First-principles data

Within MACE-MPA-0 (machine-learned potential), InLu2Sc6S3 (C2/m) is found to have a Voigt–Reuss–Hill shear modulus of 25.70 GPa, a VRH Young's modulus of 67.72 GPa, a Poisson's ratio (Hill) of 0.317, a vL (polycrystal) of 4.306 km s⁻¹, a S-wave velocity of the polycrystalline material of 2.228 km s⁻¹ and a Debye temperature (elastic) of 264.2 K.
BaMgBiF (P4/nmm) was studied in DFT-PBEsol, where its Voigt–Reuss–Hill shear modulus equals 23.72 GPa, its VRH Young's modulus equals 59.36 GPa, its elastic constant C11 equals 84.52 GPa, its elastic constant C12 equals 18.55 GPa and its elastic constant C13 equals 29.29 GPa.
HfTi2SiC4 (P3m1) was studied in PET-OMat-S+D3(BJ) (machine-learned potential), where its Voigt–Reuss–Hill shear modulus equals 42.31 GPa, its VRH Young's modulus equals 116.8 GPa, its elastic constant C11 equals 245.9 GPa, its elastic constant C12 equals 128.1 GPa, its elastic constant C13 equals 138.2 GPa and its elastic constant C33 equals 177.9 GPa.
AlZnSbTe (R3m) was studied in PET-OMat-S (machine-learned potential), where its Voigt–Reuss–Hill shear modulus equals 25.56 GPa, its VRH Young's modulus equals 64.61 GPa, its elastic constant C11 equals 83.16 GPa, its elastic constant C12 equals 29.05 GPa, its elastic constant C13 equals 23.29 GPa and its elastic constant C33 equals 93.48 GPa.
Within PET-OMAD-S+D3(BJ) (machine-learned potential), Bi3SbS4Br4 (P1) is found to have a Voigt–Reuss–Hill shear modulus of 18.01 GPa, a VRH Young's modulus of 46.28 GPa, a highest phonon frequency at q = 0 for the cell used in the calculation of 306.2 cm^-1, a ΔE_mix vs. C2/m SbSBr and C2/m BiSBr of -2.526 meV per atom and a Poisson's ratio (Hill) of 0.285.
Within MACE-MPA-0 (machine-learned potential), SnInAuPd2 (P3m1) is found to have a Voigt–Reuss–Hill shear modulus of 23.41 GPa, a VRH Young's modulus of 64.42 GPa, an elastic constant C11 of 118.2 GPa, an elastic constant C12 of 77.37 GPa, an elastic constant C13 of 57.37 GPa and an elastic constant C33 of 158.9 GPa.
Within PET-OMAD-S (machine-learned potential), Sn2BO3Br (P321) is found to have a Voigt–Reuss–Hill shear modulus of 16.73 GPa, a VRH Young's modulus of 43.61 GPa, an elastic constant C11 of 79.10 GPa, an elastic constant C12 of 48.33 GPa, an elastic constant C13 of 17.88 GPa and an elastic constant C33 of 40.68 GPa.
BeK2Rb2As2 (R-3m) was studied in HISS, where its Voigt–Reuss–Hill shear modulus equals 5.88 GPa, its VRH Young's modulus equals 15.75 GPa, its elastic constant C11 equals 28.60 GPa, its elastic constant C12 equals 10.05 GPa, its elastic constant C13 equals 7.46 GPa and its elastic constant C33 equals 41.04 GPa.
Within MACE-MPA-0 (machine-learned potential), Ti4CN3 (P2/m) is found to have a Voigt–Reuss–Hill shear modulus of 178.4 GPa, a VRH Young's modulus of 438.9 GPa, a Poisson's ratio (Hill) of 0.230, a vL (polycrystal) of 9.785 km s⁻¹, a S-wave velocity of the polycrystalline material of 5.791 km s⁻¹ and a Debye temperature (elastic) of 899.2 K.
Al2InSb3 (Pmn21) was studied in DFT-PBEsol, where its Voigt–Reuss–Hill shear modulus equals 25.92 GPa, its VRH Young's modulus equals 66.28 GPa, its Poisson's ratio (Hill) equals 0.278, its empirically estimated Vickers hardness equals 3.914 GPa and its vL (polycrystal) equals 4.206 km s⁻¹.
NbCd2 (P6/mmm) was studied in MACE-MPA-0 (machine-learned potential), where its Voigt–Reuss–Hill shear modulus equals 43.00 GPa, its VRH Young's modulus equals 113.4 GPa, its elastic constant C11 equals 172.9 GPa, its elastic constant C12 equals 80.53 GPa, its elastic constant C13 equals 62.93 GPa and its elastic constant C33 equals 179.0 GPa.
WNb2Ta3 (Cmmm) was studied in PET-OMAD-S (machine-learned potential), where its Voigt–Reuss–Hill shear modulus equals 33.00 GPa, its VRH Young's modulus equals 93.20 GPa, its highest phonon frequency at q = 0 for the cell used in the calculation equals 207.8 cm^-1, its ΔE_mix vs. Cmmm Nb5W and Cmmm Ta5W equals -2.538 meV per atom, its Poisson's ratio (Hill) equals 0.412 and its vL (polycrystal) equals 3.886 km s⁻¹.
Within Stillinger-Weber (force field), Zn2Cd2SeTe3 (P-4m2) is found to have a Voigt–Reuss–Hill shear modulus of 22.83 GPa, a VRH Young's modulus of 59.76 GPa, an elastic constant C11 of 80.18 GPa, an elastic constant C12 of 32.24 GPa, an elastic constant C13 of 41.70 GPa and an elastic constant C33 of 77.61 GPa.
Within DFT-PBEsol, GaAl3S3Se3 (R3) is found to have a Voigt–Reuss–Hill shear modulus of 43.14 GPa, a VRH Young's modulus of 111.2 GPa, an elastic constant C11 of 152.7 GPa, an elastic constant C12 of 64.65 GPa and an elastic constant C13 of 50.23 GPa.
MgGeS3 (R-3) was studied in MACE-MPA-0 (machine-learned potential), where its Voigt–Reuss–Hill shear modulus equals 24.10 GPa, its VRH Young's modulus equals 64.81 GPa, its elastic constant C11 equals 120.2 GPa, its elastic constant C12 equals 67.67 GPa, its elastic constant C13 equals 38.39 GPa and its elastic constant C33 equals 105.2 GPa.
gallium antimonate (P21/c) was studied in MACE-MPA-0 (machine-learned potential), where its Voigt–Reuss–Hill shear modulus equals 93.84 GPa, its VRH Young's modulus equals 239.0 GPa, its Poisson's ratio (Hill) equals 0.274, its vL (polycrystal) equals 6.914 km s⁻¹, its S-wave velocity of the polycrystalline material equals 3.860 km s⁻¹ and its Debye temperature (elastic) equals 571.4 K.